First-principles data

Compound & Space group & Theory & Remark & Result \\
\hline
Al(100)/TlInSe2(110) & - & r2SCAN+rVV10 & this method failed a lab check: work of separation & work per unit area to separate the interface into two free surfaces 0.347 J/m^2 \\
Pd7Se2(001) contact to MgAl2O4(110) & - & r2SCAN+rVV10 with HSE06 band edges & this method failed a lab check: a barrier's change between two metals on one substrate & electron barrier height 3.71 eV; hole barrier height 3.56 eV \\
cubic TaN(100)/Cu2ZnSiS4(110) & - & r2SCAN+rVV10 & this method failed a lab check: work of separation & work per unit area to separate the interface into two free surfaces 0.964 J/m^2 \\
MgBa2AsP & Cmc2_1 & evGW0 & - & computed E_gap 1.81 eV \\